HfTiC2 [P4/mmm] by r2SCAN meta-GGA (remark: doubtful: it includes the strain energy of another functional's geometry) => mixing energy relative to TiC and HfC in the Fm3̄m structure 62.63 meV atom⁻¹